Calculated properties

[DFT (r2SCAN)] orthorhombic TaMoNiB2 (Imm2, No. 44): theoretical energy band gap = 0.0 eV
[GW (G0W0@r²SCAN)] monoclinic Al2Si8C9O (P21, No. 4), start: r²SCAN: theoretical energy band gap = 3.6 eV
[an optimally tuned hybrid with spin-orbit coupling] Cd3GeO5 (P4/nmm): theoretical energy band gap = 2.3 eV
[DFT (r2SCAN)] BeZn2P2 (I41/amd): theoretical energy band gap = 1.1 eV